Simulation summary

- InAl7P5As3 in Cm, neutral Cu interstitial, 32-atom cell, from the pure elements: MACE-MPA-0+D3(BJ) (machine-learned potential) E_f 1.28 eV
- CLiN in #62, (010) slab, thickness t = 9.1 Å: HSE12 calculated band gap Eg 8.01 eV
- β-Mn-type Ag2Pd3S, neutral palladium-on-sulfur antisite, 24-site supercell, all Δμ = 0 relative to the elemental phases: PBEsol E_f 2.54 eV
- AgPdZr in #194, neutral palladium-on-zirconium antisite, 36-site supercell, all Δμ = 0 relative to the elemental phases: PET-OMat-S (machine-learned potential) (remark: doubtful: the cell's symmetry or starting geometry may have kept it from a lower structure) E_f 0.77 eV
- CSi3Sn in #44: PBEsol lowest ω_opt(Γ) (< 0 if imaginary) 75.26 cm^-1
- Ca2Ga4InPt3 in #115, neutral platinum vacancy (8-fold site), 30-site supercell, all Δμ = 0 relative to the elemental phases: PBEsol E_f 1.80 eV
- InSSbTe2 in #1, neutral tellurium vacancy (site 2 of 4), 30 atoms/cell: r2SCAN+D3(BJ) average outward displacement of the defect's nearest neighbors -0.123 Å, greatest distance moved by any host atom 1.235 Å
- AlInSc, (11-20) film, around 14 Å in thickness: HSE06 WF 4.24 eV
- AgS2Y in #113: HISS calculated band gap Eg 2.67 eV
- K2Po in Fm-3m, (111) surface, 4.8 Å film: PBEsol E_surf 0.15 J/m²
- Fe4Si2Zr in #136, (001) slab, thickness t = 9.2 Å: HSE06 (remark: doubtful: it includes the strain energy of another functional's geometry) E_surf 1.98 J/m²
- PtV4 in #166, (10-11) slab, thickness t = 3.5 Å: PBEsol average DOS within approximately ±0.2 eV of the Fermi level 1.216 states/eV per atom
- AlO5Ti2 in #63, (001) slab, thickness t = 9.7 Å: BLYP+U ionization potential (IP) 3.19 eV
- Bi3Fe3O12PbTi in #1: vdW-DF-cx (remark: not the ground state) calculated energy gap between occupied and unoccupied states 0.059 eV
- CdLi2S4Si in #82, (100) slab, thickness t = 5.6 Å: HSE06 calculated min. direct gap 3.761 eV [experiment: bulk CdLi2S4Si (orthorhombic, Pmn21): band gap 3.76 eV]
- Cu8In3Mg in #156, lead substitutional on indium (next to 12 Cu, 3 In and 1 Mg), 1 out of 9: HSE06 average DOS within approximately ±0.4 eV of the Fermi level 0.186 states/eV per atom
- C6NbTa4V in #156, manganese substitutional on vanadium, 1 out of 4: LDA average DOS within approximately ±0.4 eV of the Fermi level 0.394 states/eV per atom, DOS spin polarization near EF 7.18 %, total spin magnetic moment of the cell 2.454 μB, maximum atom-resolved spin moment 2.010 μB
- Ag2F7K3 in #68, neutral silver vacancy, 24 atoms/cell: PBEsol average DOS within approximately ±0.4 eV of the Fermi level 0.385 states/eV per atom
- In3Ga2P2As3 in Cm, (010) surface, 6.2 Å film: r2SCAN+D3(BJ)-ATM E_surf 0.80 J/m²
- I2O7Ti in #36, neutral iodine vacancy, 40 atoms/cell: r2SCAN50 calculated largest spacing between adjacent energy levels near the Fermi level 6.188 eV, calculated energy gap between occupied and unoccupied states 6.188 eV, total spin magnetic moment of the cell 1 μB, maximum atom-resolved spin moment 0.423 μB
- ScTiTaO6 in P42nm, (100) surface, 9.4 Å film: HSE06 electron affinity χ 4.38 eV
- P2PdPt3Te6 in #12: r2SCAN+D3(BJ)-ATM ΔEf -0.30 eV per atom
- AlIn6P5Sb2 in #1, arsenic substitutional on antimony (site 1 of 2), 1 out of 4: r2SCAN+D3(BJ) (remark: doubtful: it includes the strain energy of another functional's geometry) substitution energy -0.53 eV
- Ag2As2Si in #122, (110) slab, thickness t = 14.4 Å: vdW-DF3-opt2 (remark: doubtful: it includes the strain energy of another functional's geometry) E_surf 0.57 J/m²
- AuIn2Pd8 in #71, (001) slab, thickness t = 12.0 Å: MGGAC WF 4.79 eV
- AsInS3, neutral arsenic-on-sulfur antisite (next to 2 As and 1 In) in a sheet, 20 atoms/cell: mBEEF calculated largest spacing between adjacent energy levels near the Fermi level 1.341 eV, calculated energy gap between occupied and unoccupied states 0.000 eV
- Ba8I4SSeTe2 in #71: PET-OMAD-S (machine-learned potential) vt (polycrystal) 1.703 km/s, elastic Debye temperature θD 168.2 K
- Ti5Nb5Si6 in Cm, neutral Nb vacancy (next to 6 Nb, 5 Si and 4 Ti), 48-atom cell: LDA average DOS within approximately ±0.4 eV of the Fermi level 0.764 states/eV per atom
- Ga4MnPt3Y2 in #115: PBEsol average DOS within approximately ±0.4 eV of the Fermi level 0.578 states/eV per atom, DOS spin polarization near EF -10.51 %, maximum atom-resolved spin moment 2.917 μB
- NiSc3Zn2 in #12: r2SCAN lattice parameter along the a axis 4.654 Å, lattice parameter b 13.80 Å, cell parameter along the c axis 3.260 Å
- Cs3H6Ir in #225, (110) slab, thickness t = 6.3 Å: HISS+SOC calculated min. direct gap 2.429 eV
- Cr3O8Zn2 in #12, (100) slab, thickness t = 14.2 Å: r2SCAN average DOS within approximately ±0.2 eV of the Fermi level 0.155 states/eV per atom, DOS spin polarization near EF 100 %, maximum atom-resolved spin moment 1.971 μB